crystal	symmetry	case	method	remark	formation energy [eV]
CuMn$_{4}$GaSe$_{8}$	I-4m2	Ga$_\text{Mn}$[0], 28-atom cell, from the pure elements	hybrid DFT (HSE06)	doubtful: it includes the strain energy of another functional's geometry	0.5